Calculated properties

| Formula | Symmetry | Case | Functional | Remark | Result | experiment |
|---|---|---|---|---|---|---|
| ordered Mg0.5Zn0.5O | R3m, no. 160 | (0001)-plane biaxial strain: +1% | PBE | - | lattice constant a 3.303 Å; cell length c 15.80 Å; crystallographic density D_x 4.060 g/cc; average nearest-neighbour interatomic distance 1.998 Å; minimum first-shell distance around O 1.996 Å; distance from O to its farthest first-shell neighbor 2.022 Å | - |
| TiSSe | Imm2, no. 44 | - | PBE+D3(BJ) | - | density of states within about 0.4 eV of the Fermi energy 0.407 states/eV per atom | - |
| Tl3VSe4 | I-43m | - | PBE | - | m_h* (harmonic average over directions) 1.076 m_0 | - |
| AuAg | R-3m, no. 166 | - | PBE | - | formation energy -0.05 eV atom⁻¹ | Ag0.5Au0.5 (alloy, Fm-3m): formation enthalpy -0.95 kcal/mol (solid solution) |
| NbWS4 | - | 2D slab, biaxial in-plane strain ε = +1.6% | r2SCAN | - | lowest ω_opt(Γ) (< 0 if imaginary) 132.3 cm-1 | - |
| Ag2MgGeS4 | I-4 | - | PBE+D3(BJ) | - | calculated E_g^dir 1.163 eV | - |
| BiSb3Te6 | - | sheet, +1% biaxial strain in its plane | RPBE+D3 | - | effective mass of electrons 0.10 m_0 | - |
| ScTaO4 | Cmmm | - | HSE03 | - | calculated energy gap 3.90 eV | - |
| In2Ga5As7 | P1, no. 1 | +2.4% biaxial strain in (100), no Poisson relaxation | PET-MAD-S 1.6 (machine-learned potential) | - | energy difference ΔE with respect to the unstrained lattice 12.46 meV/atom; average in-plane stress (tensile positive) 3.191 GPa | - |
| MgCdZn2S4 | P3m1, no. 156 | uniaxial strain ∥ [0001]: -3% | PBEsol | - | lattice constant a 3.949 Å; cell length c 12.50 Å; crystallographic density D_x 3.892 g/cc; average nearest-neighbour interatomic distance 2.351 Å; minimum first-shell distance around S 2.300 Å; distance from S to its farthest first-shell neighbor 2.493 Å | - |
| Sc4In3YN8 | Pm, no. 6 | (001)-plane biaxial strain: -1.6% | PBEsol | - | average volume per atom 11.8 A^3/atom | - |
| HfSi2O6 | C222, no. 21 | strained +1.5% in shear between [001] and [100] | PBE | - | average nearest-neighbour interatomic distance 1.664 Å; minimum first-shell distance around Hf 1.940 Å; distance from Hf to its farthest first-shell neighbor 1.943 Å | - |
| CoNiF4 | P21/c | - | PBEsol | - | formation energy -1.66 eV atom⁻¹ | - |
| chromium dihydride (CrH2) | Fm-3m, no. 225 | - | r2SCAN | not the ground state; doubtful | formation energy 0.00 eV atom⁻¹ | - |
| Mg10GeBi | C2, no. 5 | external pressure of 1.5 GPa | MACE-MPA-0 (machine-learned potential) | - | average volume per atom 22.1 A^3/atom | - |
| lanarkite-type dilead molybdate | - | uniaxial strain ∥ [100]: +2% | PBEsol | - | calculated E_g^dir 2.880 eV | - |
| NiAs-type chromium monotelluride | - | FM | LDA | doubtful: it includes the strain energy of another functional's geometry | formation energy 0.26 eV atom⁻¹ | - |
| Li2BiNbO6 | R3, no. 146 | - | PET-MAD-S 1.6 (machine-learned potential) | - | Voigt–Reuss–Hill shear modulus 83.19 GPa; Hill-averaged Young's modulus 203.7 GPa; stiffness matrix element C11 219.4 GPa; stiffness matrix element C12 56.00 GPa; stiffness matrix element C13 81.71 GPa; stiffness matrix element C33 236.0 GPa | - |
| AuInSn2 | P4mm | - | PBEsol | - | average volume per atom 23.3 A^3/atom | - |
| MnZnS2 | Cm, no. 8 | (010)-plane biaxial strain: -1.5% | PBEsol | - | average volume per atom 19.2 A^3/atom | - |
| Zn4S3Se | Pm | - | PBEsol | - | effective mass of electrons 0.15 m_0 | - |
| Rb5CuSe3 | P-62m, no. 189 | +3% biaxial strain in (11-20), no Poisson relaxation | PBE | - | energy difference ΔE with respect to the unstrained lattice 5.269 meV/atom; average in-plane stress (tensile positive) 0.646 GPa | - |
| Mo3CrN4 | P2/m, no. 10 | (001)-plane biaxial strain: +3% | LAK | doubtful | density of states within about 0.2 eV of the Fermi energy 0.520 states/eV per atom | - |
| Si7C3Ge4 | Imm2 | at 2.5 GPa | GFN1-xTB (tight binding) | - | average volume per atom 16.8 A^3/atom | - |